DFT results

| formula | symmetry | theory | remark | formation energy [eV atom⁻¹] |
|---|---|---|---|---|
| Sc4ZrRh | P4/mmm | PET-OMat-S (machine-learned potential) | - | -0.3 |
| C2SbO3 | C2/m | r²SCAN+D4 | doubtful: it includes the strain energy of another functional's geometry | -0.9 |
| Pt3TeS2Se3 | P3m1 | r²SCAN+D3(BJ) | - | -0.4 |
| Hf2TaCN2 | I4/mmm | DFT (LDA) | doubtful: it includes the strain energy of another functional's geometry | -1.7 |
| LaCuSn3 | I4mm | vdW-DF-cx | - | -0.3 |
| ordered In0.5Al0.5O | Pna21 | DFT-PBEsol | - | -2.1 |
| Ca3SeO6 | R-3 | DFT-HSE06 | - | -2.2 |
| MnCoNi4 | Pmm2 | PET-OMat-S (machine-learned potential) | - | 0.0 |
| CuPS | Pmn21 | MACE-MPA-0 (machine-learned potential) | - | -0.1 |
| HfZrN2 | P63/mmc | DFT-PBEsol | - | -1.9 |
| MgSiF6 | Fm-3m | SCAN+rVV10 | - | -3.6 |
| CsScO2 | P63/mmc | DFT-r2SCAN | - | -2.8 |
| Li5Cu3 | P4/mmm | PET-OMAD-S (machine-learned potential) | - | 0.0 |
| ordered Y2Se0.5S2.5 | Cm | DFT-r2SCAN | - | -2.4 |
| Ba2PbSrO4 | Cmmm | DFT-r2SCAN | - | -2.4 |
| InB4N2As3 | R3m | revTPSS | doubtful: it includes the strain energy of another functional's geometry | 0.2 |
| Ti2Ru2C3 | C2/m | DFT-PBEsol | - | -0.4 |
| Cu2HgTiSe2Te2 | Fmm2 | DFT (LDA) | - | -0.3 |
| RuPdP | F-43m | RPA@r²SCAN | - | -0.4 |
| RuGeSi | P-62m | optB88-vdW | - | 0.1 |
| C2HgN2Te2 | P21/c | rVV10 | - | 0.4 |
| Hf2PdIn | P4/mmm | DFT-PBEsol | - | -0.4 |
| Zr2SnGeO8 | Cmmm | DFT-r2SCAN | - | -2.8 |
| MgTi2Cu3 | P4/mmm | DFT-HSE06 | - | -0.1 |
| ordered MgS0.2Se0.8 | Immm | DFT-PBEsol | - | -1.3 |
| ordered NaCl0.5I0.5 | I-42d | PET-OMat-S (machine-learned potential) | - | -1.6 |
| Ga3P2As | P3m1 | PBEsol+SOC | doubtful: it includes the strain energy of another functional's geometry | -0.4 |
| TiNb3C2N2 | I4/mmm | r²SCAN-L | doubtful: it includes the strain energy of another functional's geometry | -1.1 |
| TaPd6Zn | P4/mmm | MACE-MPA-0 (machine-learned potential) | - | -0.5 |
| Sn4GeSe6 | C2/m | DFT-PBEsol | - | -0.4 |
| BaSrCa2Ni4Si4 | I4mm | DFT-r2SCAN | - | -0.5 |
| HfGeO4 | I41/amd | MACE-MPA-0+D3(BJ) (machine-learned potential) | - | -2.8 |